Calculated properties

Calculations on Pb-substituted anatase TiO2 with 1 Pb on the Ti sublattice and 1 vacancy on the O sublattice per 16 f.u. (lowest-energy configuration found, zero stress, space group Pm, axes of the ideal anatase cell with a ≤ b) with r2SCAN+rVV10 (remark: not checked against measurements; the cell is polar, so this may be a frozen ferroelectric's response; includes local shifts around the defects) yield an ionic contribution to the polarization based on formal charges of 10.6 μC cm⁻².
Calculations on a rutile cell of 8 TiO2 formula units in which 2 Al and 1 Mo occupy Ti sites (Imm2 symmetry, lowest in energy of the configurations tested, relaxed at zero stress, axes as in ideal rutile (a ≤ b)) with DFT (PBEsol) (remark: not checked against measurements; the cell is polar, so this may be a frozen ferroelectric's response; undoped rutile TiO2 comes out much too soft; includes local shifts around the defects) yield an ionic contribution to the polarization based on formal charges of 5.4 μC cm⁻².
Calculations on the rutile phase of TiO2 ((100) film at +1% biaxial strain, space group Pnn2, the ideal rutile cell's axes) with DFT (PBEsol) (remark: not checked against measurements; functionals disagree on whether it's polar; the cell is polar, so this may be a frozen ferroelectric's response; undoped rutile TiO2 comes out much too soft) yield an ionic contribution to the polarization based on formal charges of 14.6 μC cm⁻².
Calculations on perovskite SrTiO3 with 1 Sr replaced by La and 1 O by N in a supercell of 4 formula units (zero-stress geometry in P1, lowest-energy atomic arrangement found, axes chosen so that a_pc ≤ b_pc ≤ c_pc) with r2SCAN+rVV10 (remark: not checked against measurements; the cell is polar, so this may be a frozen ferroelectric's response; omits the quantum motion that keeps real SrTiO3 non-polar; includes local shifts around the defects) yield an ionic contribution to the polarization based on formal charges of 8.3 μC cm⁻².
With DFT (PBEsol), we obtain for an anatase TiO2 supercell of 8 formula units with 1 Sr and 2 Ta substituting for Ti (most stable arrangement identified, P1 cell fully relaxed at 0 GPa, ideal anatase axis convention with a ≤ b) (remark: not checked against measurements; the cell is polar, so this may be a frozen ferroelectric's response; includes local shifts around the defects) an ionic contribution to the polarization based on formal charges of 10.2 μC cm⁻².
Calculations on rutile TiO2 with 1 Ti replaced by Ge in a supercell of 8 formula units (monoclinic Cm structure, (110) film constrained to the RuO2 lattice, directions refer to the ideal rutile cell, taking a ≤ b) with DFT (PBEsol) (remark: not checked against measurements; for one orientation of the dopants; the cell is polar, so this may be a frozen ferroelectric's response; undoped rutile TiO2 comes out much too soft; includes local shifts around the defects) yield an ionic contribution to the polarization based on formal charges of 9.4 μC cm⁻².
With DFT (LDA), we obtain for rutile TiO2 with 1 Ti replaced by Zr in a supercell of 8 formula units ((110) thin film strained to match IrO2 in plane, space group P1, a ≤ b in the ideal rutile setting) (remark: not checked against measurements; for one orientation of the dopants; the cell is polar, so this may be a frozen ferroelectric's response; undoped rutile TiO2 comes out much too soft; includes local shifts around the defects) an ionic contribution to the polarization based on formal charges of 20.4 μC cm⁻².
With DFT (LDA), we obtain for rutile TiO2 codoped with 1 Al_Ti and 1 Cl_O per 8 f.u. (stress-free Cm structure, most stable atomic arrangement found, ideal rutile cell setting (a ≤ b)) (remark: not checked against measurements; the cell is polar, so this may be a frozen ferroelectric's response; undoped rutile TiO2 comes out much too soft; includes local shifts around the defects) an ionic contribution to the polarization based on formal charges of 20.2 μC cm⁻².
Calculations on perovskite (SrTiO3)_8 containing 4 substitutional Hf at Ti positions (one SQS supercell, zero stress, Cc symmetry, a_pc ≤ b_pc ≤ c_pc) with DFT (LDA) (remark: not checked against measurements; the cell is polar, so this may be a frozen ferroelectric's response; its symmetry isn't settled; omits the quantum motion that keeps real SrTiO3 non-polar; includes local shifts around the defects) yield an ionic contribution to the polarization based on formal charges of 9.8 μC cm⁻².
With DFT (LDA), we obtain for perovskite (SrTiO3)_4 containing 1 substitutional Ba at Sr positions ((001) film clamped to the lattice of SrMoO3, space group Pm, pseudocubic axes a ≤ b) (remark: not checked against measurements; for one orientation of the dopants; the cell is polar, so this may be a frozen ferroelectric's response; omits the quantum motion that keeps real SrTiO3 non-polar; includes local shifts around the defects) an ionic contribution to the polarization based on formal charges of 17.8 μC cm⁻².
With DFT (LDA), we obtain for rutile TiO2 with 1 B_Ti and 1 H_i per 8-f.u. cell (lowest-energy config. found, stress = 0, SG P1, ideal rutile axes, a ≤ b) (remark: not checked against measurements; the cell is polar, so this may be a frozen ferroelectric's response; undoped rutile TiO2 comes out much too soft; includes local shifts around the defects) an ionic contribution to the polarization based on formal charges of 33.6 μC cm⁻².
With r2SCAN+rVV10, we obtain for perovskite (BaTiO3)_8 containing 2 substitutional Sn at Ti positions (single SQS realization, lattice and atoms fully relaxed at zero pressure, Cm, axes a_pc ≤ b_pc ≤ c_pc) (remark: not checked against measurements; the cell is polar, so this may be a frozen ferroelectric's response; includes local shifts around the defects) an ionic contribution to the polarization based on formal charges of 18.1 μC cm⁻².
With DFT (PBEsol), we obtain for a rutile cell of 8 TiO2 formula units in which 1 Lu and 1 Ta occupy Ti sites (stress-free Cm structure, most stable atomic arrangement found, ideal rutile cell setting (a ≤ b)) (remark: not checked against measurements; the cell is polar, so this may be a frozen ferroelectric's response; its symmetry isn't settled; undoped rutile TiO2 comes out much too soft; includes local shifts around the defects) an ionic contribution to the polarization based on formal charges of 3.6 μC cm⁻².
Calculations on RP Sr4Ti3O10 ((001) film at +3% biaxial strain, space group Aea2, the ideal Ruddlesden-Popper cell's axes a ≤ b) with DFT (PBEsol) (remark: not checked against measurements; the Ruddlesden-Popper cell can't hold tilts that may lower it; the cell is polar, so this may be a frozen ferroelectric's response) yield an ionic contribution to the polarization based on formal charges of 24.8 μC cm⁻².
Calculations on perovskite-type SrTiO3 ((001) film at +0.5% biaxial strain, space group Ima2, pseudocubic axes a ≤ b) with DFT (LDA) (remark: not checked against measurements; the cell is polar, so this may be a frozen ferroelectric's response; its symmetry isn't settled; omits the quantum motion that keeps real SrTiO3 non-polar) yield an ionic contribution to the polarization based on formal charges of 8.5 μC cm⁻².
Calculations on rutile TiO2 with 2 Te for Ti in 8 formula units (one quasi-random cell, stress-free, space group Cm, the ideal rutile cell's axes a ≤ b) with DFT (PBEsol) (remark: not checked against measurements; the cell is polar, so this may be a frozen ferroelectric's response; undoped rutile TiO2 comes out much too soft; includes local shifts around the defects) yield an ionic contribution to the polarization based on formal charges of 25.0 μC cm⁻².
Calculations on perovskite (SrTiO3)_8 containing 4 substitutional Ba at Sr positions (one quasi-random cell, (001) film at 0% biaxial strain, space group Cc, pseudocubic axes a ≤ b) with DFT (LDA) (remark: not checked against measurements; for one orientation of the dopants; the cell is polar, so this may be a frozen ferroelectric's response; omits the quantum motion that keeps real SrTiO3 non-polar; includes local shifts around the defects) yield an ionic contribution to the polarization based on formal charges of 12.4 μC cm⁻².
With r2SCAN+rVV10, we obtain for a superlattice of alternating (111) layers of perovskite SrTiO3 and LaAlO3 (2 and 2 cation planes in turn, stress-free, space group R3, pseudocubic axes a ≤ b ≤ c) (remark: not checked against measurements; functionals give different space groups; the cell is polar, so this may be a frozen ferroelectric's response; omits the quantum motion that keeps real SrTiO3 non-polar) an ionic contribution to the polarization based on formal charges of 3.9 μC cm⁻².
With DFT (PBEsol), we obtain for Ruddlesden-Popper Sr3Ti2O7 ((001) film at +3% biaxial strain, space group Cmc21, the ideal Ruddlesden-Popper cell's axes a ≤ b) (remark: not checked against measurements; the cell is polar, so this may be a frozen ferroelectric's response) an ionic contribution to the polarization based on formal charges of 22.5 μC cm⁻².
With DFT (PBEsol), we obtain for rutile TiO2 with 2 Ti replaced by Hf in a supercell of 8 formula units (one quasi-random supercell, fully relaxed lattice, P1 symmetry, parent rutile axes a ≤ b) (remark: not checked against measurements; the cell is polar, so this may be a frozen ferroelectric's response; undoped rutile TiO2 comes out much too soft; includes local shifts around the defects) an ionic contribution to the polarization based on formal charges of 12.3 μC cm⁻².
With r2SCAN+rVV10, we obtain for rutile TiO2 codoped with 1 Al_Ti and 1 F_O per 8 f.u. (most energetically favorable configuration examined, (110) film with -2% biaxial misfit strain, symmetry Cm, ideal rutile parent-cell axes a ≤ b) (remark: not checked against measurements; the cell is polar, so this may be a frozen ferroelectric's response; undoped rutile TiO2 comes out much too soft; includes local shifts around the defects) an ionic contribution to the polarization based on formal charges of 12.1 μC cm⁻².
With DFT (LDA), we obtain for perovskite (SrTiO3)_8 containing 4 substitutional Ba at Sr positions (one quasi-random cell, (001) film clamped to the lattice of LaNiO3, space group P42mc, pseudocubic axes a ≤ b) (remark: not checked against measurements; functionals give different forms of the perovskite cell; for one orientation of the dopants; the cell is polar, so this may be a frozen ferroelectric's response; omits the quantum motion that keeps real SrTiO3 non-polar; includes local shifts around the defects) an ionic contribution to the polarization based on formal charges of 41.8 μC cm⁻².
Calculations on perovskite (SrTiO3)_4 containing 1 substitutional Hf at Ti positions ((001)-oriented film fully strained on LaNiO3, P4 symmetry, pseudocubic axes a ≤ b) with DFT (PBEsol) (remark: not checked against measurements; for one orientation of the dopants; the cell is polar, so this may be a frozen ferroelectric's response; omits the quantum motion that keeps real SrTiO3 non-polar; includes local shifts around the defects) yield an ionic contribution to the polarization based on formal charges of 15.5 μC cm⁻².
With DFT (PBEsol), we obtain for perovskite CaTiO3 with 4 Y for Ca and 4 Al for Ti in 8 formula units (one quasi-random cell, stress-free, space group P1, pseudocubic axes a ≤ b ≤ c) (remark: not checked against measurements; the perovskite cell's tilts and polarity may come from its cation order; the cell is polar, so this may be a frozen ferroelectric's response; includes local shifts around the defects) an ionic contribution to the polarization based on formal charges of 1.3 μC cm⁻².
With DFT (PBEsol), we obtain for rutile TiO2 with 1 Nd for Ti and 1 Ta for Ti in 8 formula units (lowest arrangement found, stress-free, space group P1, the ideal rutile cell's axes a ≤ b) (remark: not checked against measurements; functionals give different forms of the rutile cell; the cell is polar, so this may be a frozen ferroelectric's response; undoped rutile TiO2 comes out much too soft; includes local shifts around the defects) an ionic contribution to the polarization based on formal charges of 20.4 μC cm⁻².
With DFT (LDA), we obtain for rutile TiO2 with 2 Ti replaced by Si in a supercell of 8 formula units (one SQS realization, zero-stress geometry, s.g. Cm, axes in the parent rutile setting with a ≤ b) (remark: not checked against measurements; the cell is polar, so this may be a frozen ferroelectric's response; its symmetry isn't settled; undoped rutile TiO2 comes out much too soft; includes local shifts around the defects) an ionic contribution to the polarization based on formal charges of 3.7 μC cm⁻².
Calculations on perovskite CaTiO3 with 4 Ca replaced by La and 4 Ti by Ga in a supercell of 8 formula units (SG P1, 1 SQS cell, unstressed, pc axes a ≤ b ≤ c) with r2SCAN+rVV10 (remark: not checked against measurements; the perovskite cell's tilts and polarity may come from its cation order; the cell is polar, so this may be a frozen ferroelectric's response; includes local shifts around the defects) yield an ionic contribution to the polarization based on formal charges of 1.0 μC cm⁻².
With r2SCAN+rVV10, we obtain for rutile TiO2 with 1 Al for Ti and 1 Ta for Ti in 8 formula units (lowest arrangement found, (001) film at +2% biaxial strain, space group Cm, the ideal rutile cell's axes a ≤ b) (remark: not checked against measurements; the cell is polar, so this may be a frozen ferroelectric's response; undoped rutile TiO2 comes out much too soft; includes local shifts around the defects) an ionic contribution to the polarization based on formal charges of 5.9 μC cm⁻².
With DFT (LDA), we obtain for a rutile TiO2/GeO2 (001) superlattice (period of 3 + 1 cation planes, relaxed to zero stress, Amm2 symmetry, axes referred to ideal rutile with a ≤ b) (remark: not checked against measurements; the cell is polar, so this may be a frozen ferroelectric's response; undoped rutile TiO2 comes out much too soft) an ionic contribution to the polarization based on formal charges of 14.2 μC cm⁻².
Calculations on rutile TiO2 with 2 Sc for Ti and 1 Mo for Ti in 8 formula units (lowest arrangement found, stress-free, space group Imm2, the ideal rutile cell's axes a ≤ b) with r2SCAN+rVV10 (remark: not checked against measurements; the cell is polar, so this may be a frozen ferroelectric's response; undoped rutile TiO2 comes out much too soft; includes local shifts around the defects) yield an ionic contribution to the polarization based on formal charges of 15.5 μC cm⁻².
With DFT (LDA), we obtain for SrTiO3 perovskite containing 1 strontium vacancy and 1 oxygen vacancy per 8 formula units (lowest arrangement found, stress-free, space group Amm2, pseudocubic axes a ≤ b ≤ c) (remark: not checked against measurements; functionals disagree on whether it's polar; the cell is polar, so this may be a frozen ferroelectric's response; omits the quantum motion that keeps real SrTiO3 non-polar; includes local shifts around the defects) an ionic contribution to the polarization based on formal charges of 13.0 μC cm⁻².
Calculations on perovskite BaTiO3 ((111) film at +2% biaxial strain, space group Cm, pseudocubic axes a ≤ b ≤ c) with DFT (LDA) (remark: not checked against measurements; the cell is polar, so this may be a frozen ferroelectric's response) yield an ionic contribution to the polarization based on formal charges of 25.0 μC cm⁻².